Calculated properties

| Compound | Symmetry | Method | Remark | net magnetic moment μ [μ_B/atom] |
|---|---|---|---|---|
| monoclinic PtGaI7 | Cm, no. 8 | r²SCAN+D4 | - | 0.00 |
| tetragonal NaBiPd2F8 | I422, no. 97 | r²SCAN+rVV10 | - | 0.00 |
| LiGe2N3 | Cmc21 | HSE06 | - | 0.00 |
| ThCr2Si2-type LuIr2Si2 | - | PBE | - | 0.00 |
| B2 TaW | - | PBE | - | 0.00 |
| tetragonal Rb2CdSi4S10 | I-4, no. 82 | r²SCAN+rVV10 | - | 0.00 |
| monoclinic PbCdOCl2 | C2/m, no. 12 | HSE06 | - | 0.00 |
| triclinic C2S4F2 | P-1, no. 2 | PBE+D3 | - | 0.00 |
| hexagonal TaBS | P6_3/mmc, no. 194 | r²SCAN+rVV10 | - | 0.00 |
| hexagonal ThRhSn | P-62m, no. 189 | r²SCAN | - | 0.00 |
| cubic RbBF4 | F-43m, no. 216 | PBE | - | 0.00 |
| monoclinic HfSnO4 | P2/c, no. 13 | HSE06 | - | 0.00 |
| orthorhombic Cs3K2NaSb2 | Pmn2_1, no. 31 | PBE | - | 0.00 |
| MgRu4Sn3 | R-3m | r²SCAN | - | 0.00 |
| Na3MoF6 | P21/c | r²SCAN+U | the magnetic order is undecided | 0.30 |
| orthorhombic Mg2PtO4 | Imma, no. 74 | r²SCAN | - | 0.00 |